Simulation summary

Formula, Space group, Method, Longitudinal speed of sound in a polycrystal [km/s], Transverse speed of sound in a polycrystal [km/s], Elastic Debye temperature [K]
ScAl4Sb3P2, P1, PBEsol, 4.821, 2.296, 259.1
B2NP, Pmn2_1, GFN1-xTB (tight binding), 12.37, 7.737, 1228
HfZrO2, P321, PBEsol, 6.250, 3.591, 512.7
TiTaMo2, F-43m, PET-OMat-S (machine-learned potential), 4.711, 1.747, 232.4